{"formula": "KAs4O6Br", "sg": "#191", "case": "same cell size and shape as KAs4O6Cl", "xc": "r2SCAN0", "theoretical direct gap E_g,dir [eV]": 5.626}
{"formula": "YSc3O", "sg": "#221", "case": "under 0.5 GPa pressure", "xc": "HSE06", "remark": "without LO-TO splitting", "highest Γ-point phonon frequency [cm^-1]": 230}
{"formula": "Pd3YMg2", "sg": "#123", "xc": "HSE06", "remark": "without LO-TO splitting", "highest Γ-point phonon frequency [cm^-1]": 273}
{"formula": "KCsSbF6", "sg": "#156", "xc": "SevenNet-0 (machine-learned potential)", "c44 [GPa]": 3.00, "Voigt-Reuss-Hill Poisson ratio ν_VRH": 0.355, "isotropic aggregate V_P [km s⁻¹]": 2.445, "polycrystalline shear wave velocity [km s⁻¹]": 1.160, "Debye temperature derived from elastic moduli [K]": 145.1}
{"formula": "WRb2O2F4", "sg": "#12", "case": "same cell size and shape as K2WO2F4", "xc": "r2SCAN+D3(BJ)", "softest optical mode frequency at q = 0 (negative if unstable) [cm^-1]": 81.67, "direction-averaged optical dielectric constant": 2.711, "polarization-averaged long-wavelength refractive index": 1.646}
{"formula": "ordered Ta0.5Nb0.5N", "sg": "#26", "xc": "PET-OMAD-S (machine-learned potential)", "remark": "without LO-TO splitting", "highest Γ-point phonon frequency [cm^-1]": 618}
{"formula": "ScGeSbTe4", "sg": "R3m", "case": "+3% biaxial strain in the (0001) plane, other dimensions held", "xc": "HSE06", "theoretical direct gap E_g,dir [eV]": 0.531}
{"formula": "Ag2CaGeS4", "sg": "#23", "case": "+1.5% strain applied along the [100] axis", "xc": "LDA", "average volume per atom [Å3/atom]": 20.3}